Computed values

## MoH2 on Mo(111)
rev-vdW-DF2 results
shortest Mo(adsorbate)–Mo(surface) bond length: 2.42 Å
d_min(H–Mo), adsorbate H to surface Mo: 1.91 Å
d_max(Mo-H) within the adsorbate: 1.98 Å

## adsorbed MoO(HCl)(NH2) on β-phase Mo2N(001) with a mixed Mo–N termination
rev-vdW-DF2 results
remark: some starts fell apart, so it may be short-lived
shortest Mo(adsorbate)–Mo(surface) bond length: 2.71 Å
d_min(N–Mo), adsorbate N to surface Mo: 2.17 Å
d_min(O–Mo), adsorbate O to surface Mo: 2.04 Å
length of the Mo–Cl bond in the adsorbed state: 2.48 Å
length of the Cl–H bond in the adsorbed state: 1.34 Å
length of the Mo–N bond in the adsorbed state: 2.11 Å